Y6Ru5Ag (space group Immm), (001) surface, 21.5 Å film / r2SCAN+D3(BJ)+SOC (remark: doubtful: it includes the strain energy of another functional's geometry) / surface energy: 2.0 J/m²
Hf$_{2}$ZrN$_{2}$ (11$\bar{2}$0) (space group R3m), 11.2 Å thick / PBEsol / surface energy: 2.5 J/m²
Ga$_{2}$SbS$_{4}$ (1 0 0) (space group I4/m), 7.2 Å thick / MACE-MPA-0 (machine-learned potential) / surface energy: 0.1 J/m²
SrGaN (1 0 0) (space group P4/nmm), 7.5 Å thick / PBEsol / surface energy: 1.0 J/m²
Fr2SnI4 (space group I4/mmm), (100) surface, 12.3 Å film / r2SCAN+SOC (remark: doubtful: it includes the strain energy of another functional's geometry) / surface energy: 0.1 J/m²
Mg$_{5}$Bi (10$\bar{1}$0) (space group R32), 4.8 Å thick / r2SCAN / surface energy: 0.6 J/m²
FePt$_{5}$ (10$\bar{1}$0) (space group P$\bar{6}$2m), 12.4 Å thick / SevenNet-0 (machine-learned potential) / surface energy: 1.6 J/m²
TiRuSi (0 1 0) (space group Pnma), 7.9 Å thick / PBEsol / surface energy: 2.7 J/m²
YSc2N3 (space group P4/nmm), (001) surface, 13.8 Å film / r2SCAN+rVV10 (remark: doubtful: it includes the strain energy of another functional's geometry) / surface energy: 1.1 J/m²
BaAlSiF (1 0 0) (space group P4/nmm), 16.8 Å thick / LDA (remark: doubtful: it includes the strain energy of another functional's geometry) / surface energy: 0.8 J/m²
BaIrGa$_{2}$ (11$\bar{2}$0) (space group R$\bar{3}$m), 12.8 Å thick / r2SCAN+SOC (remark: doubtful: it includes the strain energy of another functional's geometry) / surface energy: 1.0 J/m²
La$_{3}$B$_{2}$N$_{4}$ (1 0 0) (space group Immm), 5.4 Å thick / SevenNet-0 (machine-learned potential) (remark: doubtful: the cells may differ in a second way, such as a distortion that only some of them made, so their differences needn't come from the stated change) / surface energy: 1.0 J/m²
Y$_{3}$Au$_{2}$Ag$_{3}$ (10$\bar{1}$0) (space group P$\bar{6}$2m), 12.8 Å thick / PBEsol / surface energy: 1.5 J/m²
Ta2Nb2Ru (space group I4/mmm), (001) surface, 16.3 Å film / AM05 (remark: doubtful: it includes the strain energy of another functional's geometry) / surface energy: 3.6 J/m²
stishovite (SiO2) (space group P42/mnm), (100) surface, 10.5 Å film / LDA (remark: doubtful: it includes the strain energy of another functional's geometry) / surface energy: 1.7 J/m² [lab value: SiO2 (phase not stated): mean surface energy 0.3 J/m²]
YbRu$_{2}$Si$_{2}$ (1 0 0) (space group I4/mmm), 8.3 Å thick / HSEsol (remark: doubtful: it includes the strain energy of another functional's geometry) / surface energy: 2.3 J/m²
InGa$_{4}$P$_{4}$As (0 1 0) (space group Cm), 7.9 Å thick / LDA (remark: doubtful: it includes the strain energy of another functional's geometry) / surface energy: 0.9 J/m²
ThCd$_{2}$ (11$\bar{2}$0) (space group P6/mmm), 7.5 Å thick / BEEF-vdW (remark: doubtful: it includes the strain energy of another functional's geometry) / surface energy: 0.9 J/m²
KTlSe2 (space group I4/mcm), (101) surface, 13.2 Å film / PBEsol / surface energy: 0.4 J/m²
Al2PSb (space group Pmc21), (010) surface, 14.2 Å film / HSE06 / surface energy: 0.6 J/m²
InAlAsSb (space group R3m), (11-20) surface, 8.6 Å film / HSE06 / surface energy: 0.5 J/m²
Co4Ni5 (space group I4/mmm), (100) surface, 11.0 Å film / r2SCAN+rVV10 (remark: doubtful: it includes the strain energy of another functional's geometry) / surface energy: 2.9 J/m²
Ir$_{3}$Ni (11$\bar{2}$0) (space group P$\bar{6}$m2), 8.1 Å thick / PBEsol / surface energy: 3.1 J/m²
Ga5As3Sb2 (space group I-4m2), (100) surface, 6.2 Å film / PBEsol / surface energy: 0.6 J/m²